r²SCAN run on tetragonal CdN2Si (I-42d) finished: E_f = -0.72 eV per atom